Computed values

Task: estimate the SCAN result for an atomically thin sheet of MoReSe4.
Answer: density of states within about 0.2 eV of the Fermi level 0.441 states/eV per atom

Q: What does AM05 give for Ag2CuNbO4 in P-6m2, no. 187 (remark: doubtful)?
A: The density of states within about 0.2 eV of the Fermi level is 0.303 states/eV per atom.

Task: estimate the PBE result for TiNiGeSi in Pm (+3% uniaxial strain along [100]).
Answer: density of states within about 0.2 eV of the Fermi level 0.602 states/eV per atom, energy relative to the unstrained cell 6.034 meV/atom and uniaxial stress, positive in tension 4.399 GPa

Q: What does PBE give for Ce2O2Te in I4/mmm (remark: doubtful)?
A: The density of states within about 0.2 eV of the Fermi level is 2.314 states/eV per atom.